Compound  Space group  System  Functional  Remark  Result  experiment
diamond-cubic Ge  -  substitutional As atom complexed with a substitutional As atom (As_Ge–As_Ge), lowest-energy structure taken separately for each charge  HSE06  the pair may not be bound  (0/1+) donor level above the valence band 0.45 eV; d(ET − EV)/dp, +1/0 level -13 meV/GPa; pressure coefficient of the (+1/0) transition level relative to the conduction band, as depth below the CBM 64 meV/GPa  -
sapphire (Al2O3)  -  oxygen divacancy (V_O–V_O), spin magnetic moments of 1 and 0 μB in charge states +3 and +2, respectively  r²SCAN  one charge is never the lowest (negative U); the pair isn't bound at some charges; this method missed its lab check  (2+/3+) triple donor level above the valence band 1.94 eV; (2+/3+) triple donor level below the conduction band 5.21 eV  -
wurtzite GaN  P63mc  S substituting for N complexed with a Ga vacancy (S_N–V_Ga), lowest-energy structure taken separately for each charge  DD-r2SCAN  not checked against measurements  (1-/0) acceptor level above the valence band 1.82 eV; d(ET − EV)/dp, 0/-1 level -1 meV/GPa; pressure coefficient of the (0/-1) transition level relative to the conduction band, as depth below the CBM 39 meV/GPa  -
ZrHfO4  Pc  O vacancy complexed with the H interstitial (V_O–H_i), O site, 2 Hf + 2 Zr neighbours at a mean 2.19 Å, net moment 1 μB at charge 0 and 0 μB at charge -1, metastable form at charge 0  DD-r2SCAN  one charge is never the lowest (negative U)  (1-/0) acceptor level above the valence band 5.18 eV; (1-/0) acceptor level below the conduction band 1.15 eV  -
zinc-blende InP  F-43m  Mn substituting for In (Mn_In), spin magnetic moments of 4 and 5 μB in charge states 0 and -1, respectively  DD-r2SCAN  depends on the cell's size  (1-/0) acceptor level above the valence band 0.25 eV; (1-/0) acceptor level below the conduction band 1.23 eV  InP (F-43m): defect level above the valence band = 230 meV, or 0.23 eV (for Mn, acceptor)
alpha-quartz SiO2  P3221  B on Si's site next to interstitial Cu, net spin 1 μB at charge -1 and 0 μB at charge -2, in a metastable form at charge -2  HISS  one charge is never the lowest (negative U); this method missed its lab check  (2-/1-) double acceptor level above the valence band 7.36 eV; (2-/1-) double acceptor level below the conduction band 1.61 eV  -
Si2CN4  Aea2  Mn interstitial (Mn_i)  r2SCAN with HSE06 band edges  a lower state may be missing; less sure for a partly filled d or f shell; the host's gap may be too narrow  (0/1+) donor level above the valence band 3.18 eV; (0/1+) donor level below the conduction band 2.59 eV; (1-/0) acceptor level above the valence band 3.79 eV; (1-/0) acceptor level below the conduction band 1.98 eV; (2-/1-) double acceptor level above the valence band 4.13 eV; (2-/1-) double acceptor level below the conduction band 1.64 eV  -
zinc-blende CdTe  F-43m  Ge on Te's site  HSE06  spin-orbit coupling matters here, and is left out; a charge may not be stable  (2+/4+) transition level above the valence band 0.07 eV; (2+/4+) transition level below the conduction band 1.50 eV; (2-/1-) double acceptor level above the valence band 1.29 eV; (2-/1-) double acceptor level below the conduction band 0.29 eV  -
InAl3As4  P-43m  Cr on In's site, an ordered alloy  HSE06  less sure for a partly filled d or f shell; a charge may not be stable; this method missed its lab check  (2-/1-) double acceptor level above the valence band 1.95 eV; (2-/1-) double acceptor level below the conduction band 0.20 eV  -
diamond (C)  -  substitutional Be atom complexed with a substitutional Mg atom (Be_C–Mg_C), lowest-energy structure taken separately for each charge  r²SCAN  -  (2-/1-) double acceptor level above the valence band 2.70 eV; d(ET − EV)/dp, -1/-2 level 3 meV/GPa; pressure coefficient of the (-1/-2) transition level relative to the conduction band, as depth below the CBM 2 meV/GPa  -
rhombohedral TiBaO3  R3m  Co interstitial (Co_i)  HSE06  a lower state may be missing; not converged with the cell's size; less sure for a partly filled d or f shell; a charge may not be stable; the host's gap is unsure; this method missed its lab check  (0/1+) donor level above the valence band 3.56 eV; (0/1+) donor level below the conduction band 0.60 eV  -
monoclinic Ga2O3  -  Os substituting for Ga (Os_Ga), Ga site with 6 O ligands, mean bond length 2.00 Å, net spin moment 3 μB when the charge is +2 and 2 μB when it is +1  DD-r2SCAN  -  (1+/2+) double donor level above the valence band 2.51 eV; (1+/2+) double donor level below the conduction band 3.03 eV  -